DFT results

Q: What does r2SCAN+rVV10 give for Co substituting for Hf (10-fold site) in Hf3Te2 (space group I4/mmm) (1 in 15)?
A: The density of states N(E) averaged over approximately EF ± 0.4 eV is 0.438 states/eV per atom, the spin polarization P close to the Fermi level is 3.17 %, the total spin moment per cell is 2.261 μ_B and the highest spin magnetic moment among all atomic sites is 1.936 μ_B.

Task: estimate the HSEsol result for neutral antisite indium on the rhodium sublattice in RhIn₄ (space group #10) (30-atom simulation cell).
Answer: density of states N(E) averaged over approximately EF ± 0.4 eV 0.410 states/eV per atom

Task: estimate the HSE06+D3(BJ) result for scandium replacing tantalum (next to 1 S and 5 Se) in TaWSSe₃ (space group #8) (sublattice concentration 1/4).
Answer: density of states N(E) averaged over approximately EF ± 0.4 eV 0.140 states/eV per atom

Q: What does PBEsol give for a neutral missing magnesium atom (next to 1 Hf, 5 Mg and 8 Ni) in Mg₃HfNi₄ (space group #123) (32-atom simulation cell)?
A: The density of states N(E) averaged over approximately EF ± 0.4 eV is 0.625 states/eV per atom.

Task: estimate the HSE06 result for UCr₆P₄ (space group #187).
Answer: density of states N(E) averaged over approximately EF ± 0.4 eV 0.713 states/eV per atom

Q: What does PBEsol give for cadmium replacing aluminum in Ni₇Al (space group #225) (sublattice concentration 1/4)?
A: The density of states N(E) averaged over approximately EF ± 0.4 eV is 1.299 states/eV per atom, the spin polarization P close to the Fermi level is -39.15 %, the total spin moment per cell is 10.99 μ_B and the highest spin magnetic moment among all atomic sites is 0.468 μ_B.

Q: What does HSE06 give for Cu3Au-type VIr₃?
A: The density of states N(E) averaged over approximately EF ± 0.4 eV is 0.359 states/eV per atom.

Task: estimate the PBEsol result for Zn substituting for Ni (site 3 of 3) in Mn2Ni5Ge (space group Pbam) (1 in 20).
Answer: density of states N(E) averaged over approximately EF ± 0.4 eV 0.639 states/eV per atom, spin polarization P close to the Fermi level -23.33 %, total spin moment per cell 37.16 μ_B and highest spin magnetic moment among all atomic sites 3.308 μ_B